Calculated properties

| compound | case | method | remark | result |
|---|---|---|---|---|
| In–Sb bond oxidation in InCl₂(H₂O)-SbH₂ (InSb cluster model) by aqueous Br₂ | 3 further explicit waters, etchant at 1 mol/L, an alternative to the lowest path found, multistep oxidation | PBE0-D3(BJ)/SMD//B3LYP-D4 | this method missed its lab check; rough, as a constrained structure stands in for a saddle; the vibrations don't confirm a saddle; the metal has fewer neighbors than in many solids, so may react far more easily than its film; the metal may hold too few waters; ωB97M-V's barriers on metals are below measured ones | effective activation Gibbs energy at 25 °C (maximum rise above the lowest preceding minimum, reactants included) 17.9 kJ/mol |
| the aqueous cleavage of the Y-O bond of Y(OH)2(H2O)-OSi(OH)3 (a cluster model of a silicate of Y) by HF with H3O⁺ | 3 further explicit waters, etchant at 1 mol/L, its parts already together, an alternative to the lowest path found, a path on which the metal first binds the new group | ωB97M-V/SMD//B3LYP-D4 | this method missed its lab check; the metal has fewer neighbors than in many solids, so may react far more easily than its film; the metal may hold too few waters; ωB97M-V's barriers on metals are below measured ones; forms with a further bridge, which can be much lower, were left out | effective activation Gibbs energy at 25 °C (maximum rise above the lowest preceding minimum, reactants included) 55.1 kJ/mol |
| reaction of NH₃ with Si(OSiH₃)(OH)₂–OSiH₃ (model compound for SiO₂) that cleaves the Si–O linkage in aqueous solution | 3 further explicit waters, etchant at 1 mol/L, associative path | ωB97M-V/C-PCM//B3LYP-D4 | this method missed its lab check | effective activation Gibbs energy at 25 °C (maximum rise above the lowest preceding minimum, reactants included) 130.6 kJ/mol; log10(k_Eyring/s⁻¹) per bond at 25 °C with 1 mol/L etchant -10.1 |
| aqueous-phase reaction of HF with Si(SiH₃)₂F-SiH₃ (Si cluster model) that breaks the Si-Si bond | 3 further explicit waters, etchant at 1 mol/L, associative path | LC-ωPBE-D3(BJ)/SMD//B3LYP-D4 | this method missed its lab check; the vibrations don't confirm a saddle | effective activation Gibbs energy at 25 °C (maximum rise above the lowest preceding minimum, reactants included) 104.5 kJ/mol; log10(k_Eyring/s⁻¹) per bond at 25 °C with 1 mol/L etchant -5.5 |
| neutral aqueous hydrolysis of Si(OH)₃–NHSi(CH₃)₃ (a cluster mimicking SiCN) at the Si–N bond | 3 further explicit waters, in pure water, an alternative to the lowest path found, associative path | ωB97M-V/C-PCM//B3LYP-D4 | this method missed its lab check; ωB97M-V's Si-N barriers are far below those from measured etch rates | effective activation Gibbs energy at 25 °C (maximum rise above the lowest preceding minimum, reactants included) 88.7 kJ/mol |
| the aqueous cleavage of the In-As bond of InCl2(H2O)-AsH2 (a cluster model of InAs) by water | 3 further explicit waters, in pure water, hydrolysis | ωB97M-V/SMD//B3LYP-D4 | this method missed its lab check; the metal has fewer neighbors than in many solids, so may react far more easily than its film; the metal may hold too few waters; ωB97M-V's barriers on metals are below measured ones | effective activation Gibbs energy at 25 °C (maximum rise above the lowest preceding minimum, reactants included) 92.2 kJ/mol; base-10 logarithm of the per-bond Eyring rate (s⁻¹) in neat water at 25 °C -3.4 |
| the aqueous cleavage of the Si-N bond of Si(OH)-NH at a corner of the cage Si4(NH)6, whose other corners bear H (a cluster model of silicon nitride) by water (helped by H3PO4) | 3 further explicit waters, etchant at 1 mol/L, a second alternative to the lowest path found, associative path | ωB97M-V/SMD//B3LYP-D4 | this method missed its lab check; the vibrations don't confirm a saddle; ωB97M-V's Si-N barriers are far below those from measured etch rates | effective activation Gibbs energy at 25 °C (maximum rise above the lowest preceding minimum, reactants included) 73.4 kJ/mol |
| aqueous-phase Si–O bond scission by HF + H₃O⁺ in the SiO₂ model cluster SiF₃-OSi(OH)₂F | 3 further explicit waters, etchant at 1 mol/L, its parts already together, an alternative to the lowest path found, associative path | PBE0-D3(BJ)/SMD//B3LYP-D4 | this method missed its lab check | effective activation Gibbs energy at 25 °C (maximum rise above the lowest preceding minimum, reactants included) 48.6 kJ/mol |
| reaction of HCl with Sc(OH)₂(H₂O)–OSc(OH)₂(H₂O) (model compound for Sc₂O₃) that cleaves the Sc–O linkage in aqueous solution | 3 further explicit waters, etchant at 1 mol/L, its parts already together, a path on which the metal first binds the new group | ωB97M-V/SMD//B3LYP-D4 | this method missed its lab check; the metal has fewer neighbors than in many solids, so may react far more easily than its film; the metal may hold too few waters; ωB97M-V's barriers on metals are below measured ones; forms with a further bridge, which can be much lower, were left out | effective activation Gibbs energy at 25 °C (maximum rise above the lowest preceding minimum, reactants included) 70.8 kJ/mol; log10(k_Eyring/s⁻¹) per bond at 25 °C with 1 mol/L pre-associated etchant 0.4 |
| aqueous cleavage of the Si-O bond of Si(OH)3-OCH3 (a cluster model of deposited SiO2) by OH⁻ | 3 further explicit waters, etchant at 1 mol/L, associative path | LC-ωPBE-D3(BJ)/SMD//B3LYP-D4 | this method missed its lab check | effective activation Gibbs energy at 25 °C (maximum rise above the lowest preceding minimum, reactants included) 49.2 kJ/mol; log10(k_Eyring/s⁻¹) per bond at 25 °C with 1 mol/L etchant 4.2 |
| rupture of the Ge–Si linkage of Ge(SiH₃)(OH)₂-SiH₃ (a molecular model of SiGe) on attack by HF together with HCl in water | 3 further explicit waters, etchant at 1 mol/L, its parts already together, associative path | LC-ωPBE-D3(BJ)/SMD//B3LYP-D4 | this method missed its lab check; ωB97M-V's barriers for Ge and SiGe are far above those from measured etch rates | effective activation Gibbs energy at 25 °C (maximum rise above the lowest preceding minimum, reactants included) 161.4 kJ/mol; log10(k_Eyring/s⁻¹) per bond at 25 °C with 1 mol/L pre-associated etchant -15.5 |
| the aqueous oxidation of the Si-H bond of Si-H on the dimer of a nine-atom cage cut from Si(100) and capped with H (a cluster model of silicon) by peracetic acid | 3 further explicit waters, etchant at 1 mol/L, one-step oxidation | PBE0-D3(BJ)/SMD//B3LYP-D4 | this method missed its lab check; B3LYP-D4 and ωB97M-V disagree, so the saddle may be misplaced | effective activation Gibbs energy at 25 °C (maximum rise above the lowest preceding minimum, reactants included) 107.1 kJ/mol; log10(k_Eyring/s⁻¹) per bond at 25 °C with 1 mol/L etchant -6.0 |
| aqueous-phase hydrolytic Si–Br bond scission facilitated by NH₃ in the Si(SiH₃)₃–Br cluster representing a halogen-etched Si surface | 3 further explicit waters, etchant at 1 mol/L, an alternative to the lowest path found, associative path | r²SCAN-D4/SMD//B3LYP-D4 | this method missed its lab check; rough, as a constrained structure stands in for a saddle | effective activation Gibbs energy at 25 °C (maximum rise above the lowest preceding minimum, reactants included) 31.8 kJ/mol |
| reaction of H₃PO₄ with GaCl₂(H₂O)–NH₂ (model compound for GaN) that cleaves the Ga–N linkage in aqueous solution | 3 further explicit waters, etchant at 1 mol/L, a path on which the metal first binds the new group | PBE0-D3(BJ)/SMD//B3LYP-D4 | this method missed its lab check; the metal has fewer neighbors than in many solids, so may react far more easily than its film; the metal may hold too few waters; ωB97M-V's barriers on metals are below measured ones | effective activation Gibbs energy at 25 °C (maximum rise above the lowest preceding minimum, reactants included) 62.5 kJ/mol; log10(k_Eyring/s⁻¹) per bond at 25 °C with 1 mol/L etchant 1.8 |
| the aqueous cleavage of the Si-N bond of Si(OH)3-NHCH3 (a cluster model of SiCN) by OH⁻ | 3 further explicit waters, etchant at 1 mol/L, associative path | PBE0-D3(BJ)/SMD//B3LYP-D4 | this method missed its lab check; ωB97M-V's Si-N barriers are far below those from measured etch rates | effective activation Gibbs energy at 25 °C (maximum rise above the lowest preceding minimum, reactants included) 53.3 kJ/mol; log10(k_Eyring/s⁻¹) per bond at 25 °C with 1 mol/L etchant 3.5 |
| H₂SO₅ oxidation of the Ge–Ge linkage of GeH₂(GeH₃)-GeH₃ (a molecular model of germanium) in water | 3 further explicit waters, etchant at 1 mol/L, its parts already together, one-step oxidation | LC-ωPBE-D3(BJ)/SMD//B3LYP-D4 | this method missed its lab check; B3LYP-D4 and ωB97M-V disagree, so the saddle may be misplaced; ωB97M-V's barriers for Ge and SiGe are far above those from measured etch rates | effective activation Gibbs energy at 25 °C (maximum rise above the lowest preceding minimum, reactants included) 168.1 kJ/mol; log10(k_Eyring/s⁻¹) per bond at 25 °C with 1 mol/L pre-associated etchant -16.7 |
| aqueous oxidation of the Si-H bond of Si(AsH2)(SiH3)(OH)-H (a cluster model of silicon with arsenic) by H2O2 | 3 further explicit waters, etchant at 1 mol/L, multistep oxidation | LC-ωPBE-D3(BJ)/SMD//B3LYP-D4 | this method missed its lab check | effective activation Gibbs energy at 25 °C (maximum rise above the lowest preceding minimum, reactants included) 142.0 kJ/mol; log10(k_Eyring/s⁻¹) per bond at 25 °C with 1 mol/L etchant -12.1 |
| H₃PO₄-assisted hydrolysis of the Si–N bond in the silicon nitride cluster model Si(NH₂)₃-N(SiH₃)₂ in aqueous solution | 3 further explicit waters, etchant at 1 mol/L, an alternative to the lowest path found, associative path | LC-ωPBE-D3(BJ)/SMD//B3LYP-D4 | this method missed its lab check; ωB97M-V's Si-N barriers are far below those from measured etch rates | effective activation Gibbs energy at 25 °C (maximum rise above the lowest preceding minimum, reactants included) 99.4 kJ/mol |
| Si-O bond-breaking step for hydridosilsesquioxane (cluster model SiH(OH)₂-OSiH₃) reacting with the HF/H₃O⁺ pair in water | 3 further explicit waters, etchant at 1 mol/L, its parts already together, associative path | ωB97M-V/C-PCM//B3LYP-D4 | this method missed its lab check | effective activation Gibbs energy at 25 °C (maximum rise above the lowest preceding minimum, reactants included) 66.8 kJ/mol; log10(k_Eyring/s⁻¹) per bond at 25 °C with 1 mol/L pre-associated etchant 1.1 |
| Si–Ge bond cleavage in SiH(GeH₃)(OH)-GeH₃ (a cluster model of SiGe) by HF₂⁻ in aqueous solution | 3 further explicit waters, etchant at 1 mol/L, an alternative to the lowest path found, associative path | ωB97M-V/SMD//B3LYP-D4 | this method missed its lab check; ωB97M-V's barriers for Ge and SiGe are far above those from measured etch rates | effective activation Gibbs energy at 25 °C (maximum rise above the lowest preceding minimum, reactants included) 67.3 kJ/mol |
| aqueous cleavage of the Si-O bond of Si(OH)-O at a bridgehead of the cage Si(OSiH2O)3SiH (a cluster model of SiO2) by OH⁻ | 3 further explicit waters, etchant at 1 mol/L, associative path | ωB97M-V/C-PCM//B3LYP-D4 | this method missed its lab check | effective activation Gibbs energy at 25 °C (maximum rise above the lowest preceding minimum, reactants included) 57.5 kJ/mol; log10(k_Eyring/s⁻¹) per bond at 25 °C with 1 mol/L etchant 2.7 |
| silicon nitride wet-etch step in which H2O cleaves the Si-N bond of the model cluster Si(NH₂)F₂-N(SiH₃)₂ in aqueous solution | 3 further explicit waters, in pure water, associative path | PBE0-D3(BJ)/SMD//B3LYP-D4 | this method missed its lab check; probably overstates the barrier, as another protonated group would leave first; ωB97M-V's Si-N barriers are far below those from measured etch rates | effective activation Gibbs energy at 25 °C (maximum rise above the lowest preceding minimum, reactants included) 47.3 kJ/mol; base-10 logarithm of the per-bond Eyring rate (s⁻¹) in neat water at 25 °C 4.5 |
| Si(OSiH₃)(CH₃)₂–OSiH₃ + HF·H₃O⁺ (aqueous Si–O cleavage, low-k OSG cluster model) | 3 further explicit waters, etchant at 1 mol/L, its parts already together, direct path with no adduct | r²SCAN-D4/SMD//B3LYP-D4 | this method missed its lab check | effective activation Gibbs energy at 25 °C (maximum rise above the lowest preceding minimum, reactants included) 77.9 kJ/mol; log10(k_Eyring/s⁻¹) per bond at 25 °C with 1 mol/L pre-associated etchant -0.8 |
| reaction of HF with SiH(GeH₃)(OH)–GeH₃ (model compound for SiGe) that cleaves the Si–Ge linkage in aqueous solution | 3 further explicit waters, etchant at 1 mol/L, associative path | ωB97M-V/SMD//B3LYP-D4 | this method missed its lab check; ωB97M-V's barriers for Ge and SiGe are far above those from measured etch rates | effective activation Gibbs energy at 25 °C (maximum rise above the lowest preceding minimum, reactants included) 64.8 kJ/mol; log10(k_Eyring/s⁻¹) per bond at 25 °C with 1 mol/L etchant 1.4; Eyring log(k2/M⁻¹ s⁻¹) per bond at 25 °C and infinite dilution 1.4 |
| aqueous oxidation of the Si-H bond of Si(AsH2)(SiH3)(OH)-H (a cluster model of silicon with arsenic) by HO2⁻ | 3 further explicit waters, etchant at 1 mol/L, multistep oxidation | ωB97M-V/C-PCM//B3LYP-D4 | this method missed its lab check; probably too high, as this functional overestimates saddles with a long O-O bond | effective activation Gibbs energy at 25 °C (maximum rise above the lowest preceding minimum, reactants included) 72.9 kJ/mol; log10(k_Eyring/s⁻¹) per bond at 25 °C with 1 mol/L etchant 0.0 |
| hydrolytic cleavage of the Ge–F bond in Ge(OH)₃-F in liquid water | 3 further explicit waters, in pure water, associative path | r²SCAN-D4/SMD//B3LYP-D4 | this method missed its lab check | effective activation Gibbs energy at 25 °C (maximum rise above the lowest preceding minimum, reactants included) 35.0 kJ/mol; base-10 logarithm of the per-bond Eyring rate (s⁻¹) in neat water at 25 °C 6.7 |
| reaction of HCl with Sc(OH)F(H₂O)–OSc(OH)₂(H₂O) (model compound for Sc₂O₃) that cleaves the Sc–O linkage in aqueous solution | 3 further explicit waters, etchant at 1 mol/L, its parts already together, a path on which the metal first binds the new group | ωB97M-V/C-PCM//B3LYP-D4 | this method missed its lab check; the metal has fewer neighbors than in many solids, so may react far more easily than its film; the metal may hold too few waters; ωB97M-V's barriers on metals are below measured ones; forms with a further bridge, which can be much lower, were left out | effective activation Gibbs energy at 25 °C (maximum rise above the lowest preceding minimum, reactants included) 67.5 kJ/mol; log10(k_Eyring/s⁻¹) per bond at 25 °C with 1 mol/L pre-associated etchant 1.0 |
| the aqueous cleavage of the Si-O bond of Si(CH3)3-OSiH3 (a cluster model of a low-k organosilicate) by H2PO4⁻ | 3 further explicit waters, etchant at 1 mol/L, direct path with no adduct | LC-ωPBE-D3(BJ)/SMD//B3LYP-D4 | this method missed its lab check | effective activation Gibbs energy at 25 °C (maximum rise above the lowest preceding minimum, reactants included) 119.5 kJ/mol; log10(k_Eyring/s⁻¹) per bond at 25 °C with 1 mol/L etchant -8.1 |
| the aqueous cleavage of the Ge-S bond of GeH2(OH)-SGeH3 (a cluster model of GeS2) by water | 3 further explicit waters, in pure water, associative path | r²SCAN-D4/SMD//B3LYP-D4 | this method missed its lab check; rough, as its top isn't a saddle | effective activation Gibbs energy at 25 °C (maximum rise above the lowest preceding minimum, reactants included) 85.9 kJ/mol; base-10 logarithm of the per-bond Eyring rate (s⁻¹) in neat water at 25 °C -2.2 |
| Ta–O bond cleavage in TaO(OH)₂-OTaO(OH)₂ (a cluster model of Ta₂O₅) by HF₂⁻ in aqueous solution | 3 further explicit waters, etchant at 1 mol/L, a path on which the metal first binds the new group | ωB97M-V/C-PCM//B3LYP-D4 | this method missed its lab check; rough, as its top isn't a saddle; the metal has fewer neighbors than in many solids, so may react far more easily than its film; the metal may hold too few waters; ωB97M-V's barriers on metals are below measured ones; forms with a further bridge, which can be much lower, were left out | effective activation Gibbs energy at 25 °C (maximum rise above the lowest preceding minimum, reactants included) 111.9 kJ/mol; log10(k_Eyring/s⁻¹) per bond at 25 °C with 1 mol/L etchant -6.8 |
| Si–N bond cleavage by aqueous H₂PO₄⁻ in the silicon nitride cluster model Si(NH₂)₃-NHSiH₃ | 3 further explicit waters, etchant at 1 mol/L, associative path | ωB97M-V/C-PCM//B3LYP-D4 | this method missed its lab check; probably overstates the barrier, as another protonated group would leave first; ωB97M-V's Si-N barriers are far below those from measured etch rates | largest free energy barrier at 25 °C measured from the reactants or any preceding on- or off-pathway minimum 44.9 kJ/mol; log10(k_Eyring/s⁻¹) per bond at 25 °C with 1 mol/L etchant 4.9 |
| Si–N bond scission in aqueous Si(NH₂)₃-NHSi(CH₃)₃, a molecular model of SiCN, by H2O with the aid of H₃PO₄ | 3 further explicit waters, etchant at 1 mol/L, an alternative to the lowest path found, associative path | r²SCAN-D4/SMD//B3LYP-D4 | this method missed its lab check; ωB97M-V's Si-N barriers are far below those from measured etch rates | effective activation Gibbs energy at 25 °C (maximum rise above the lowest preceding minimum, reactants included) 91.7 kJ/mol |